Computed values

the aqueous half-reaction [Co(NH3)6]³⁺ + e⁻ ⇌ [Co(NH3)6]²⁺; ωB97M-V/SMD//B3LYP-D4 with no outer waters and a literature proton hydration energy (remark: this method missed its lab check; the method's mean absolute error on like measurements is 0.49 V); E°_red (vs. SHE): 0.59 V
clean CoSi2(111) surface with Si–Co–Si trilayer termination, C atom (bonded to H, 2 C and Pt; one of 3 alike) of intact adsorbed Pt(MeCp)Me3, adsorbate coverage of 0.91 per nm²; PBEsol ΔSCF on r2SCAN+rVV10 geometries (remark: not checked against measurements); core-level C 1s binding-energy shift (relative to C bonded to H, 2 C and Pt in gaseous Pt(MeCp)Me3, 1.43, 1.43 and 2.33 Å from its heavy neighbours, after adding the adsorbate-free surface's work function): -0.21 eV
gaseous CH2SiMe3, name: trimethylsilylmethyl radical; ωB97X-D3(BJ); Hirshfeld fragment charge q(CH2): -0.10 e; net Hirshfeld charge on the Si atom: 0.38 e; net Hirshfeld charge on each CH3 fragment: -0.09 e; sum of Hirshfeld atomic spin populations over the CH2 group: 0.85; Hirshfeld Nα − Nβ for the Si atom: 0.09; Hirshfeld spin population per CH3 group: 0.01
SiCl2I2* dissociation to SiClI2* + Cl* on the NiSi(111) surface exposing both Ni and Si; optB88-vdW//rev-vdW-DF2 (remark: not checked against measurements); ΔrE for separately adsorbed species: -1.66 eV
SiOCH, modeled as methylated amorphous SiO2 with 2.8 Si-CH3 and 1.4 OH per nm², reaction [C4H9O3P]H* + Ru(EtCp)2 → [C4H9O3P]Ru(EtCp)* + EtCpH (Ru(EtCp)2 = bis(ethylcyclopentadienyl)ruthenium) at a full inhibitor layer of butylphosphonic acid (bound by BuPO3H2 + OH* → PC4H10O3* + H2O; 0.7 per nm²), in-plane cell area 1.45 nm², pressure of the gas 10 Pa; transition-state theory on HSE06-D3(BJ)//r2SCAN+rVV10 (remark: not checked against measurements; one patch of a glass that a learned potential made; the slab may have a lower form; with estimated vibrations); Arrhenius activation energy of the surface reaction starting from the adsorbed state at 250 °C: 2.12 eV; log10 of the first-order rate constant for reaction of the adsorbed species, in s⁻¹, at 250 °C: -7.3; decadic logarithm of the reverse reaction rate constant, k in s⁻¹, at 250 °C: 5.5; Arrhenius-form activation energy for release of the gaseous product from the surface at 250 °C: 1.15 eV; log10 k in s⁻¹ for the product desorption step at 250 °C: 8.1; log10 of the reaction probability at 250 °C: -16.9
second transition state in the aqueous cleavage of the Ti-N bond of Ti(OH)3-NH2 (a cluster model of the oxidised surface of a nitride of Ti) by HCl, 3 further explicit waters, etchant at 1 mol/L, its parts already together, a path on which the metal first binds the new group; at this point: 2 H transfers; ωB97M-V/SMD//B3LYP-D4; Wiberg bond index of the Ti–N bond to the leaving group: 0.74; IAO net charge q(Ti) of the central atom: 1.46 e; IAO charge q(N) of the leaving atom: -0.92 e
SiClI* dissociation into SiCl* and I* on the Si-terminated C49-TiSi2(021) surface (a < c < b); r2SCAN+rVV10//rev-vdW-DF2 (remark: the same calculation in rev-vdW-DF2 missed its lab check; the saddle is mainly another motion than the bond's breaking); forward activation barrier from the adsorbed reactant: 0.29 eV
gas-phase dissociation InMe2(acac) → InMe(acac) + CH3, acac: acetylacetonato; r2SCAN-D4//ωB97X-D3(BJ) (remark: not checked against measurements); bond dissociation energy (BDE) at 0 K: 2.52 eV